Task: estimate the DFT (r2SCAN) result for interstitial C near the interface of SiO2 on 4H-SiC(1-100) (6.2 Å into the 4H-SiC from interface 2, bonded to 1 C + 2 Si at charge +2, bonded to 4 Si at charge -2) (remark: one site in one model; its depth differs with its charge; the same calculation in HSE06 missed its lab check).
Answer: effective correlation energy U (charge 0) 0.88 eV